Simulation summary

* thermal ALD of RuAl on Al/Ru-terminated RuAl(110) from RuCp2, then AlH3(N(CH3)3), doses: 10 Pa for 2 s then 100 Pa for 10 s, with 5 s purges: a mean-field microkinetic model on optB88-vdW//rev-vdW-DF2 (worse than guessing on published processes) (remark: this model missed its lab check; the model has no sink for the precursor's carbon, so any that stays limits growth; the cycles deposit an excess of the co-reactant's metal, with solid Al4C3 favoured; the co-reactant alone keeps depositing its own metal) net GPC (Al, 100 °C) 4.6e+06 atoms/nm², net GPC (Ru, 100 °C) 0.00 atoms/nm², net GPC (Al, 200 °C) 1.3e+07 atoms/nm², net GPC (Ru, 200 °C) 0.00 atoms/nm²
* rhombohedral LaAlO3 (R-3c), interstitial Ar, with the pure elements as reservoirs: r2SCAN with HSE06 band edges (remark: a lower state may be missing; not checked against measurements) defect formation energy with E_F halfway between the VBM and CBM 10.67 eV, lowest-formation-energy charge state at midgap 0.00 e
* bare, unpassivated (001) surface of the monoclinic polymorph of HfO2, C atom (bonded to 3 H and C; 1.9 Å above the adsorbate-free surface's top heavy atom) of intact adsorbed AlEt3, surface coverage 0.95 nm⁻²: HSE06 ΔSCF on r2SCAN+rVV10 geometries (remark: not checked against measurements; the surface is metastable, as it has a lower form; at best metastable, as a reacted form is lower) C 1s binding energy shift relative to C bonded to 3 H and C in gas-phase AlEt3 0.00 eV
* superlattice built from repeated rutile TiO2/HfO2 (101) bilayers, alternating 3 and 1 cation layers, stress-free, space group P21/c: r2SCAN+rVV10 (remark: not checked against measurements; the rutile cell can't hold a distortion that may lower it) average bond length d_av of Ti 1.959 Å, d_min of Ti bonds 1.903 Å, effective co-ordination number of titanium 5.9, largest titanium shift from the ideal position 0.11 Å, average bond length d_av of Hf 2.065 Å, d_min of Hf bonds 2.045 Å
* reaction HI* → H* + I* on Mo/Si-terminated tetragonal MoSi2(110): rev-vdW-DF2 (remark: this method missed its lab check) activation energy (E_a) relative to the adsorbed reactant state 0.12 eV, E_a,app (from the gas-phase reactant) -0.69 eV
* HfC (Fm-3m), Cr migration by the vacancy mechanism, on Hf's site, paired with a vacancy of Hf, rich limits set by the pure elements or spontaneous vacancies, ignoring other compounds: DFT (r2SCAN) (remark: this method missed its lab check; a lower path may be missing; diffusion in real samples may be far faster) activation energy of diffusion with equilibrium vacancies, Hf-rich 12.39 eV, activation energy of diffusion with equilibrium vacancies, C-rich 10.95 eV
* amorphous ternary oxide containing gallium and zinc in a mole ratio of 2 to 1, Zn atom (neighbours O at 1.93, 1.97 and 2.05 Å; H at 1.63 Å; nearest metal Ga at 2.71 Å; 1.63 Å from the defect) at interstitial H (charge -1; as H on metal; nearest metals Zn at 1.6 Å, Ga at 1.9 Å, Ga at 2.9 Å, Ga at 2.9 Å and Ga at 3.0 Å): DFT (r2SCAN) (remark: such values missed their lab check; a learned potential made the glass; usually not the lowest form at this charge) QCC C_Q for Zn-67 25.6 MHz, quadrupole asymmetry parameter η 0.80
* Si dangling bond (backed by two O and one Si) with added SH near the interface of SiO2 on Si0.75Ge0.25(110) strained to Si, in the amorphous SiO2, 1.4 Å away from interface 1: hybrid DFT (HSE06) (remark: one site in one model; the site was built around H, so may be tight; a lower structure may be missing; its depth differs with its charge; not checked against measurements) SH-radical binding energy (bound if >0), q = 0 before and after binding 2.97 eV, binding energy (positive if bound) relative to a free SH radical, Fermi level at the VBM of Si0.75Ge0.25 2.62 eV, SH binding energy vs. the free radical, positive when bound, E_F at Si0.75Ge0.25 mid-gap 2.97 eV, E_bind (> 0 for bound) with respect to free SH•, E_F at CBM(Si0.75Ge0.25) 2.97 eV
* Ge dangling bond (backed by two Ge and one Si) with added F near the interface of SiO2 on relaxed Si0.25Ge0.75(001), Si0.25Ge0.75 side of interface 2, d = 0.5 Å: DFT (r2SCAN) (remark: one site in one model; the site was built around H, so may be tight; a lower structure may be missing; not checked against measurements) E_b (>0 bound) vs. interstitial F at 8.6 Å in Si0.25Ge0.75, E_F = E_VBM(Si0.25Ge0.75) 2.02 eV, binding energy of F (positive for bound) referenced to the F interstitial 8.6 Å deep in Si0.25Ge0.75, E_F at midgap of Si0.25Ge0.75 1.55 eV, binding energy (positive if bound) relative to interstitial F 8.6 Å into the Si0.25Ge0.75, Fermi level at the CBM of Si0.25Ge0.75 1.07 eV
* IGZO, primary O recoil, layered, Ga/Zn-ordered structure, axes b < a < c, bonded to 3 In and 1 Zn, 182-atom cell at 0 K, kicked along [0.04 1 0.49], 31° from pointing at a bonded neighbour, on a line that passes 1.1 Å from the O atom 2.6 Å ahead, one trajectory after a recoil of 20.6 eV: r2SCAN molecular dynamics (remark: may be off, as a trajectory didn't conserve energy well) primary knock-on atom (PKA) kinetic energy E_k at a simulation time of 28.57 fs 4.92 eV, primary knock-on atom (PKA) kinetic energy E_k at a simulation time of 42.39 fs 2.23 eV, primary knock-on atom (PKA) kinetic energy E_k at a simulation time of 64.94 fs 0.45 eV, primary knock-on atom (PKA) kinetic energy E_k at a simulation time of 94.82 fs 0.11 eV, primary knock-on atom (PKA) kinetic energy E_k at a simulation time of 139.4 fs 0.39 eV, primary knock-on atom (PKA) kinetic energy E_k at a simulation time of 210.13 fs 0.25 eV
* interstitial Ti in amorphous HfSiO4, midgap Fermi level: DFT (r2SCAN) (remark: not checked against measurements; a learned potential made the glass) charge state with the lowest formation energy 3 e
* Si on Ga's site with added H near the interface of pseudomorphic Al0.25Ga0.75N on GaN(0001), 4.2 Å into the Al0.25Ga0.75N from interface 1, the Ga face, (0001), of GaN against Al0.25Ga0.75N: hybrid DFT (HSE06) (remark: one site in one model; the passivant doesn't stay bonded at the defect; its depth differs with its charge) net magnetic moment (spin only) in charge state +2 0.00 Bohr magnetons
* the reaction SiCl4* → SiCl3* + Cl* on Co/Si-terminated CoSi(100) precovered with 3.4 CH2CHCH2 per nm², 1.17 nm² cell: harmonic transition-state theory on RPBE//rev-vdW-DF2 (remark: the layer rearranges into a higher form than its reference, and a lower one may exist; may be too fast, as any rise to the separated fragments isn't counted) base-10 logarithm of the reaction probability per incident gas molecule at 300 °C, if not blocked by the layer -23.6
* defect complex of W_Ga and F near the interface of amorphous HfO2 on amorphous InGaZnO4, in the amorphous InGaZnO4, 1.4 Å away from interface 1: hybrid DFT (HSE06) (remark: one site in one model; one charge is only metastable; the glass itself may hold the carrier; includes a wider rearrangement of the stack; not checked against measurements) (+2/+1) charge transition level above the VBM of amorphous InGaZnO4 3.19 eV
* Pb-doped GaAs (F-43m, 3.4×10²⁰ cm⁻³, 1.56% of Ga sites substituted), without spin-orbit coupling, periodic arrangement of neutral dopant atoms, undoped bulk r2SCAN cell dimensions: LAK on r2SCAN geometries (remark: not checked against measurements; its carriers are neither clearly free nor bound) computed mean energy of the majority-spin Pb s level in the gap above the valence band edge 1.28 eV, computed E_min − E_VBM of the majority-spin Pb s in-gap band 1.17 eV, computed upper band edge of the in-gap Pb s level (majority spin) above the VB edge 1.35 eV, occupancy of the majority-spin Pb s-like gap state 94 %, Pb projection of the majority-spin Pb s-like in-gap band 27 %
* CH3CH(CH3)OH* → CH3CH(CH3)O* + H* on EtCp-precovered Ir(111) (1.9 EtCp/nm²), lateral cell area: 1.61 nm²: harmonic transition-state theory on r2SCAN+rVV10//rev-vdW-DF2 (remark: the same calculation in rev-vdW-DF2 missed its lab check on clean surfaces' barriers; may be too fast, as any rise to the separated fragments isn't counted) base-10 logarithm of the forward reaction rate constant in s⁻¹ at 200 °C 8.3, base-10 logarithm of the forward reaction rate constant in s⁻¹ at 300 °C 8.9, base-10 logarithm of the forward reaction rate constant in s⁻¹ at 400 °C 9.4
* vitreous MgSiO3, one Ne atom, most favorable site in one cell, center to nearest glass atom 2.51 Å before insertion, shortest contact after insertion 2.68 Å for Ne–O: PBE0-D3(BJ) on r2SCAN+rVV10 geometries (remark: not checked against measurements; a learned potential made the glass) solution energy (relative to the free gas, negative if bound) 0.08 eV
* bixbyite indium oxide, C on the O site neighboring Sn on the In site, charge 0, spin 1/2, on the In site with 6 O at a mean 2.18 Å, about C1 symmetry, nucleus: In with 5 O at 2.14 to 2.43 Å and 1 C at 2.18 Å, 2.18 Å from the atom with the most spin: hybrid DFT (HSE06) (remark: the isotropic part lacks core polarization) ¹¹⁵In isotropic hyperfine constant -228 MHz, axial component of the ¹¹⁵In hyperfine tensor, (A∥ − a_iso)/2 4.45 MHz
* antiferrodistortive strontium titanate, Ir on the Ti site, charge 0, spin 1/2, about C1 symmetry, nucleus: Ti with 6 O at 1.88 to 2.03 Å, 3.91 Å from the atom with the most spin, mean of 2 alike: hybrid DFT (HSE06) (remark: hardly checked against measurements for such a metal; some of the distortion may be the host's own) principal value of A(⁴⁷Ti) with the smallest magnitude 0.69 MHz, ⁴⁷Ti principal hyperfine coupling constant (intermediate in magnitude) 0.86 MHz, ⁴⁷Ti principal hyperfine coupling constant (largest in magnitude) 1.04 MHz, core spin-polarisation contribution to the ⁴⁷Ti Fermi contact term 0.04 MHz
* zinc-blende GaAs (F-43m), C on As's site next to Ga on As's site, charge 0, spin 1/2, about Cs symmetry: hybrid DFT (HSE06) (remark: probably depends on the cell's size) total spin population on the As atoms 0.40 electrons, total spin population on the C atoms 0.00 electrons, total spin population on the Ga atoms 0.60 electrons
* V_O near the SiO2/Si(001) interface, model 3, 5.7 Å into the amorphous SiO2 from interface 1, total charge +1, reaction: Si-H-Si → Si-Si + H on a nearby anion: DFT (r2SCAN) (remark: one path at one site in one model; only H's modes are counted; not checked against measurements) ΔZPE of the forward barrier for H -0.051 eV, zero-point energy contribution to the forward reaction barrier for deuterium -0.036 eV, ZPVE correction to the reverse reaction barrier with H -0.142 eV, zero-point energy correction to the reverse barrier for deuterium -0.101 eV, reaction ZPE change, products minus reactants, with ¹H 0.091 eV, reaction-energy shift from zero-point motion for ²H 0.065 eV
* wurtzite gallium nitride (P63mc, hexagonal), P on the N site neighboring a N vacancy defect, Cs geometry, charge q = -1: PBEsol at r2SCAN's lattice average P–Ga bond length over 4 bonds to the defect P 2.248 Å
* gaseous IrCp(CO)(N2), name: carbonyl(cyclopentadienyl)(dinitrogen)iridium: binary-encounter-Bethe (BEB) theory on G0W0 levels//ωB97X-D3(BJ) (remark: not checked against measurements) total electron-impact ionization cross section Q_ion(50 eV) 23.8 Å², total electron-impact ionization cross section Q_ion(70 eV) 25.2 Å², total electron-impact ionization cross section Q_ion(100 eV) 24.7 Å², total electron-impact ionization cross section Q_ion(200 eV) 19.9 Å², total electron-impact ionization cross section Q_ion(500 eV) 11.8 Å², total electron-impact ionization cross section Q_ion(1000 eV) 7.23 Å²
* elementary step cyclo[CH2CH2CH2CHCHCH]* → 1,3-CHD* + H* over Pt(111), chd: 1,3-cyclohexadiene: harmonic transition-state theory on optB88-vdW//rev-vdW-DF2 (remark: the same calculation in rev-vdW-DF2 missed its lab check on barriers) base-10 logarithm of the forward reaction rate constant in s⁻¹ at 200 °C 4.5, base-10 logarithm of the forward reaction rate constant in s⁻¹ at 300 °C 6.1, base-10 logarithm of the forward reaction rate constant in s⁻¹ at 400 °C 7.2, log₁₀(k_−1/s⁻¹), reverse step, per site with θ = 1 for each reacting adsorbate, T = 300 °C 4.6